First-principles data

- the reaction HCl* + O* → OH* + Cl* on Si-terminated tetragonal MoSi2(112): harmonic transition-state theory on r2SCAN+rVV10//rev-vdW-DF2 (remark: the same calculation in rev-vdW-DF2 missed its lab check on barriers; the surface itself rearranges) log10 of the forward reaction rate per site in s⁻¹ at unit coverages and 200 °C 12.7, log10 of the forward reaction rate per site in s⁻¹ at unit coverages and 300 °C 12.5, log10 of the forward reaction rate per site in s⁻¹ at unit coverages and 400 °C 12.3, log10 kb (s⁻¹ per site, unit coverages) at 300 °C -2.8
- reaction Cu(acac)2* → Cu(CH3C(O)CHC(CH2)O)(acac)* + H* on Al-terminated θ-CuAl2(001) precovered with 2.7 C2H5 per nm², 1.83 nm² cell, acac: acetylacetonate: harmonic transition-state theory on RPBE//rev-vdW-DF2 (remark: the surface itself rearranges; a bond is so stretched that an adsorbate may be little more than its pieces; it may split as it lands; may be too fast, as any rise to the separated fragments isn't counted) log10(kf/s⁻¹) at 200 °C 6.3, log10(kf/s⁻¹) at 300 °C 7.4, log10(kf/s⁻¹) at 400 °C 8.2
- reaction ZrI4* + H* → ZrI3* + HI* on Si-terminated ZrSi2(021) (axes c < a < b): harmonic transition-state theory on rev-vdW-DF2 (remark: this method missed its lab check on barriers; the saddle is mainly another motion than the bond's breaking) log10 of the forward reaction rate per site in s⁻¹ at unit coverages and 200 °C -6.1, log10 of the forward reaction rate per site in s⁻¹ at unit coverages and 300 °C -2.6, log10 of the forward reaction rate per site in s⁻¹ at unit coverages and 400 °C -0.1, log10 kb (s⁻¹ per site, unit coverages) at 300 °C 5.8
- the reaction Sc(MeCp)* → Sc(cyclo[C(CH2)CHCHCHCH])* + H* on Al/Sc-terminated Al3Sc(111): harmonic transition-state theory on optB88-vdW//rev-vdW-DF2 (remark: the same calculation in rev-vdW-DF2 missed its lab check on barriers; the barrier may be too low, as DFT didn't follow the whole path) log10(kf/s⁻¹) at 200 °C 3.3, log10(kf/s⁻¹) at 300 °C 4.9, log10(kf/s⁻¹) at 400 °C 6.1, log10 kb (s⁻¹ per site, unit coverages) at 300 °C 6.8
- dissociation of an adsorbed C6 chain into 2 adsorbed CCC fragments on the Rh(111) surface, chain-C6: a chain of bare carbon atoms: harmonic transition-state theory on r2SCAN+rVV10//rev-vdW-DF2 (remark: the same calculation in rev-vdW-DF2 missed its lab check on barriers; the surface itself rearranges; the slab's lower magnetic state isn't used) log10(kf/s⁻¹) at 200 °C -5.1, log10(kf/s⁻¹) at 300 °C -2.1, log10(kf/s⁻¹) at 400 °C 0.0, log10 kb (s⁻¹ per site, unit coverages) at 300 °C -0.5
- decomposition of surface-bound CH2N to surface-bound CH2 and nitrogen adatom on Mo(321): harmonic transition-state theory on rev-vdW-DF2 (remark: this method missed its lab check on barriers) log10(kf/s⁻¹) at 200 °C 6.9, log10(kf/s⁻¹) at 300 °C 8.0, log10(kf/s⁻¹) at 400 °C 8.8, log10 kb (s⁻¹ per site, unit coverages) at 300 °C 5.1
- reaction Co(Me-amd)* → Co(CH3NC(CH3)NCH2)* + H* on Co(0001), Me-amd: N,N'-dimethylacetamidinate: harmonic transition-state theory on RPBE//rev-vdW-DF2 log10(kf/s⁻¹) at 200 °C 7.4, log10(kf/s⁻¹) at 300 °C 8.5, log10(kf/s⁻¹) at 400 °C 9.2, log10 kb (s⁻¹ per site, unit coverages) at 300 °C 2.7
- surface reaction AlH(Me-amd)(ads) → AlH(ads) + Me-amd(ads) on Al/Co-terminated CoAl(110), Me-amd: N,N'-dimethylacetamidinate: harmonic transition-state theory on r2SCAN+rVV10//rev-vdW-DF2 (remark: the same calculation in rev-vdW-DF2 missed its lab check on barriers; the slab's lower magnetic state isn't used) log10(kf/s⁻¹) at 200 °C -4.5, log10(kf/s⁻¹) at 300 °C -1.9, log10(kf/s⁻¹) at 400 °C 0.0, log10 kb (s⁻¹ per site, unit coverages) at 300 °C 7.0
- the reaction NH2* → NH* + H* on Ir(111): harmonic transition-state theory on RPBE//rev-vdW-DF2 log10(kf/s⁻¹) at 200 °C 2.9, log10(kf/s⁻¹) at 300 °C 4.7, log10(kf/s⁻¹) at 400 °C 6.0, log10 kb (s⁻¹ per site, unit coverages) at 300 °C 2.1
- reaction Ru(C2H5)(Cp)* → Ru(Cp)* + C2H5* on Ru(0001): harmonic transition-state theory on r2SCAN+rVV10//rev-vdW-DF2 (remark: the same calculation in rev-vdW-DF2 missed its lab check on barriers; no saddle, as the path falls straight to the products) log10(kf/s⁻¹) at 200 °C 10.8, log10(kf/s⁻¹) at 300 °C 11.1, log10(kf/s⁻¹) at 400 °C 11.4, log10 kb (s⁻¹ per site, unit coverages) at 300 °C 5.4
- dissociation of adsorbed Ni(CH3N(CH3)CH2C(CH3)O) into adsorbed Ni and adsorbed CH3N(CH3)CH2C(CH3)O on Ni/Si-terminated NiSi(111): harmonic transition-state theory on RPBE//rev-vdW-DF2 (remark: the barrier may be too low, as DFT didn't follow the whole path) log10(kf/s⁻¹) at 200 °C 4.8, log10(kf/s⁻¹) at 300 °C 6.3, log10(kf/s⁻¹) at 400 °C 7.3, log10 kb (s⁻¹ per site, unit coverages) at 300 °C 5.3
- surface reaction CH3N(CH2)CH3_ads → CH3N(CH2)CH2_ads + H_ads on IrAl(110), Al/Ir termination: harmonic transition-state theory on RPBE//rev-vdW-DF2 log10(kf/s⁻¹) at 200 °C 6.6, log10(kf/s⁻¹) at 300 °C 7.7, log10(kf/s⁻¹) at 400 °C 8.4, log10 kb (s⁻¹ per site, unit coverages) at 300 °C 3.6
- the reaction TiCp2* → Ti(Cp)* + (Cp)* on Al-terminated Al3Ti(110): harmonic transition-state theory on RPBE//rev-vdW-DF2 (remark: a bond is so stretched that an adsorbate may be little more than its pieces) log10(kf/s⁻¹) at 200 °C 12.6, log10(kf/s⁻¹) at 300 °C 12.6, log10(kf/s⁻¹) at 400 °C 12.6
- surface reaction Ta(NH2)Br(a) → Ta(NH)Br(a) + H(a) on the N termination of ε-TaN(10-11): harmonic transition-state theory on RPBE//rev-vdW-DF2 log10(kf/s⁻¹) at 200 °C 4.4, log10(kf/s⁻¹) at 300 °C 5.9, log10(kf/s⁻¹) at 400 °C 7.0, log10 kb (s⁻¹ per site, unit coverages) at 300 °C -3.4
- *CH2OH → *CH2 + *OH on the Al-terminated (100) facet of RuAl: harmonic transition-state theory on optB88-vdW//rev-vdW-DF2 (remark: the same calculation in rev-vdW-DF2 missed its lab check on barriers) log10(kf/s⁻¹) at 200 °C 9.2, log10(kf/s⁻¹) at 300 °C 10.0, log10(kf/s⁻¹) at 400 °C 10.6, log10 kb (s⁻¹ per site, unit coverages) at 300 °C 1.2
- the reaction SiH3* → SiH2* + H* on Si-terminated C54-TiSi2(111): harmonic transition-state theory on r2SCAN+rVV10//rev-vdW-DF2 (remark: the same calculation in rev-vdW-DF2 missed its lab check on barriers) log10(kf/s⁻¹) at 200 °C 10.4, log10(kf/s⁻¹) at 300 °C 10.8, log10(kf/s⁻¹) at 400 °C 11.1, log10 kb (s⁻¹ per site, unit coverages) at 300 °C 8.6
- reaction Al(C2H5)(Cp)* → Al(C2H5)* + (Cp)* on Al/Ni-terminated NiAl(110): harmonic transition-state theory on optB88-vdW//rev-vdW-DF2 (remark: the same calculation in rev-vdW-DF2 missed its lab check on barriers; no saddle was found on the path) log10(kf/s⁻¹) at 200 °C 9.3, log10(kf/s⁻¹) at 300 °C 9.9, log10(kf/s⁻¹) at 400 °C 10.4, log10 kb (s⁻¹ per site, unit coverages) at 300 °C 11.5
- dissociation of SiBrCl* into SiBr* and Cl* on the Si-terminated HfSi(210) surface (lattice parameters b < c < a): harmonic transition-state theory on rev-vdW-DF2 (remark: this method missed its lab check on barriers) log10(kf/s⁻¹) at 200 °C 11.7, log10(kf/s⁻¹) at 300 °C 11.9, log10(kf/s⁻¹) at 400 °C 12.0, log10 kb (s⁻¹ per site, unit coverages) at 300 °C 9.4
- the reaction TaCl* → Ta* + Cl* on Al-terminated Al3Ta(110): harmonic transition-state theory on r2SCAN+rVV10//rev-vdW-DF2 (remark: the same calculation in rev-vdW-DF2 missed its lab check on barriers) log10(kf/s⁻¹) at 200 °C -0.3, log10(kf/s⁻¹) at 300 °C 1.9, log10(kf/s⁻¹) at 400 °C 3.5, log10 kb (s⁻¹ per site, unit coverages) at 300 °C 11.1
- the reaction Al(N(CH3)2)2F* → Al(N(CH3)2)2* + F* on Al/Rh-terminated RhAl(110): harmonic transition-state theory on r2SCAN+rVV10//rev-vdW-DF2 (remark: the same calculation in rev-vdW-DF2 missed its lab check on barriers) log10(kf/s⁻¹) at 200 °C 3.8, log10(kf/s⁻¹) at 300 °C 5.6, log10(kf/s⁻¹) at 400 °C 6.8, log10 kb (s⁻¹ per site, unit coverages) at 300 °C 11.9, log₁₀ of the surface reaction probability per collision from the gas phase at 300 °C 0.0
- decomposition of adsorbed W(N(CH3)2)2 to adsorbed W(N(CH3)2) and adsorbed N(CH3)2 on the (110) surface of tungsten: harmonic transition-state theory on RPBE//rev-vdW-DF2 log10(kf/s⁻¹) at 200 °C -0.8, log10(kf/s⁻¹) at 300 °C 1.7, log10(kf/s⁻¹) at 400 °C 3.4, log10 kb (s⁻¹ per site, unit coverages) at 300 °C 8.7
- the reaction CO* → C* + O* on Al-terminated γ-TiAl(110): harmonic transition-state theory on optB88-vdW//rev-vdW-DF2 (remark: the same calculation in rev-vdW-DF2 missed its lab check on barriers) log10(kf/s⁻¹) at 200 °C 9.9, log10(kf/s⁻¹) at 300 °C 10.4, log10(kf/s⁻¹) at 400 °C 10.8, log10 kb (s⁻¹ per site, unit coverages) at 300 °C -7.8, log₁₀ of the surface reaction probability per collision from the gas phase at 300 °C 0.0
- *CH3NH2 → *CH3 + *NH2 on the Si-terminated (111) facet of CoSi2: harmonic transition-state theory on r2SCAN+rVV10//rev-vdW-DF2 (remark: the same calculation in rev-vdW-DF2 missed its lab check on barriers) log10(kf/s⁻¹) at 200 °C -3.7, log10(kf/s⁻¹) at 300 °C -0.5, log10(kf/s⁻¹) at 400 °C 1.7, log10 kb (s⁻¹ per site, unit coverages) at 300 °C -8.1, log₁₀ of the surface reaction probability per collision from the gas phase at 300 °C -5.7
- CNH* → NH* + C* on Ru/Si-terminated RuSi(110) (CsCl structure): harmonic transition-state theory on rev-vdW-DF2 (remark: this method missed its lab check on barriers) log10(kf/s⁻¹) at 200 °C -8.8, log10(kf/s⁻¹) at 300 °C -5.4, log10(kf/s⁻¹) at 400 °C -3.0, log10 kb (s⁻¹ per site, unit coverages) at 300 °C -2.0